DFT results

With RPBE, we obtain for silicon diffusion along the Σ5 (210)[001] symmetric tilt grain boundary in fcc rhodium (remark: the same calculation in r2SCAN missed its lab check) a migration barrier of the pair of substitutional Si and a vacancy on Rh sites (along [001]) of 1.07 eV, a migration barrier of the pair of substitutional Si and a vacancy on Rh sites (along [1-20]) of 1.53 eV, a migration barrier of the Si interstitial or interstitialcy (along [001]) of 1.33 eV and a migration barrier of the Si interstitial or interstitialcy (along [1-20]) of 2.01 eV.